{"compound": "(112̄0)-oriented alpha-sodium ferrite surface", "system": "7.6 Å thick", "method": "DFT (r2SCAN)", "remark": "not the ground state", "net magnetic moment μ [μB per atom]": 1.05}
{"compound": "Zn₆S₄SeTe", "space_group": "P3m1", "method": "HSE06@PBE", "remark": "doubtful", "calculated widest DOS gap near the Fermi level E_F [eV]": 1.071}
{"compound": "NbZrHfN₃", "space_group": "I4mm", "method": "DFT (PBE)", "remark": "doubtful", "density of electronic states g(E) within roughly 0.4 eV on either side of the Fermi level [states/eV per atom]": 0.313}
{"compound": "mitrofanovite Pt3Te4", "space_group": "R-3m", "method": "DFT (PBEsol)", "density of electronic states g(E) within roughly 0.2 eV on either side of the Fermi level [states/eV per atom]": 0.337}
{"compound": "LuScO₃", "system": "thin (001)-oriented layer, thickness ≈ 12 Å, indices referred to the ordered cell, S substituted for the outermost O", "method": "PW91", "ionization energy [eV]": 5.65}
{"compound": "(010)-oriented orthorhombic iron tetraboride surface", "system": "10.5 Å thick", "method": "DFT (LDA)", "remark": "doubtful", "work function [eV]": 6.00}
{"compound": "LiGeTaO₅", "space_group": "C2/c", "method": "DFT (PBE)", "remark": "doubtful: it includes the strain energy of another functional's geometry", "formation energy [eV per atom]": -2.28}
{"compound": "ordered AlAs₀.₇₅Sb₀.₂₅", "space_group": "Pmm2", "system": "Bi_Sb defect, sublattice concentration 1/4", "method": "PBE+D3(BJ)", "calculated widest DOS gap near the Fermi level E_F [eV]": 0.721, "calculated occupied-unoccupied gap [eV]": 0.721}
{"compound": "MoSiO4", "space_group": "Cmmm", "method": "PET-OMAD-S (machine-learned potential)", "remark": "without LO-TO splitting", "highest optical phonon frequency at Γ [cm⁻¹]": 863}
{"compound": "Ni2GaBi", "space_group": "Pmn21", "system": "(100) surface, 4.0 Å film", "method": "DFT (LDA)", "work function [eV]": 4.59}
{"compound": "Cd₂SrP₂", "system": "thin (0001)-oriented layer, with a thickness of about 15 Å, orientation given in the ordered crystal's own axes", "method": "DFT (PBE)", "electron affinity (EA) [eV]": 3.49}
{"compound": "MoO₃ (molybdenum trioxide)", "space_group": "P4/nmm", "method": "DFT (PBEsol)", "remark": "doubtful", "G_H [GPa]": 78.88, "E_Hill [GPa]": 196.5, "elastic stiffness c11 [GPa]": 304.9, "elastic stiffness c12 [GPa]": 170.2, "elastic stiffness c13 [GPa]": 69.78, "elastic stiffness c33 [GPa]": 118.6}
{"compound": "GaAs (gallium arsenide)", "system": "thin (110)-oriented layer, roughly 10 Å in thickness, outermost As sites occupied by Sb", "method": "r2SCAN+rVV10", "electron affinity (EA) [eV]": 4.12}
{"compound": "(100)-oriented WTi surface", "space_group": "Cmmm", "system": "6.3 Å thick", "method": "DFT (PBEsol)", "calculated band gap E_g [eV]": 0.00}
{"compound": "ZrCu", "space_group": "R3̄m", "method": "DFT (LDA)", "density of electronic states g(E) within roughly 0.4 eV on either side of the Fermi level [states/eV per atom]": 1.089}
{"compound": "Ni2GeSi", "space_group": "Pmc21", "system": "(010) surface, 17.0 Å film", "method": "DFT (PBEsol)", "surface energy per unit area [J/m²]": 2.27}